First-principles data

Calculations on Ge1 Ru1 Ti1 (P6₃/mmc) with HSE (remark: doubtful) yield a DOS within ~0.2 eV of E_F of 0.473 states/eV per atom.